First-principles data

Q: What does r2SCAN give for InPd2Y5 (I4/mcm, No. 140)?
A: The average atomic basin volume of yttrium from Bader analysis is 19.5 Å3, the average atomic basin volume of palladium from Bader analysis is 32.5 Å3 and the average atomic basin volume of indium from Bader analysis is 45.3 Å3.

Task: estimate the r2SCAN+rVV10 result for BaCaNi3 (P3m1).
Answer: average atomic basin volume of barium from Bader analysis 37.2 Å3, average atomic basin volume of calcium from Bader analysis 31.9 Å3 and average atomic basin volume of nickel from Bader analysis 17.8 Å3

Q: What does r2SCAN give for PdRh9Nb2 (P4/mmm, No. 123)?
A: The average atomic basin volume of niobium from Bader analysis is 11.7 Å3, the average atomic basin volume of rhodium from Bader analysis is 14.9 Å3 and the average atomic basin volume of palladium from Bader analysis is 14.4 Å3.

Q: What does r2SCAN give for Sn4Cu9Sr (I4/mcm, No. 140)?
A: The average atomic basin volume of strontium from Bader analysis is 19.2 Å3, the average atomic basin volume of copper from Bader analysis is 14.1 Å3 and the average atomic basin volume of tin from Bader analysis is 21.1 Å3.

Task: estimate the r2SCAN result for BiNa3O3 (I-43m, No. 217).
Answer: average atomic basin volume of sodium from Bader analysis 8.8 Å3, average atomic basin volume of bismuth from Bader analysis 27.8 Å3 and average atomic basin volume of oxygen from Bader analysis 18.9 Å3

Q: What does r2SCAN+rVV10 give for HfIn4Te4 (R-3, No. 148)?
A: The average atomic basin volume of indium from Bader analysis is 27.7 Å3, the average atomic basin volume of hafnium from Bader analysis is 15.2 Å3 and the average atomic basin volume of tellurium from Bader analysis is 38.5 Å3.

Task: estimate the r2SCAN result for SrC8 (Fddd).
Answer: average atomic basin volume of strontium from Bader analysis 22.7 Å3 and average atomic basin volume of carbon from Bader analysis 10.0 Å3

Task: estimate the r2SCAN result for SnRh (P63/mmc, No. 194).
Answer: average atomic basin volume of rhodium from Bader analysis 19.4 Å3 and average atomic basin volume of tin from Bader analysis 18.6 Å3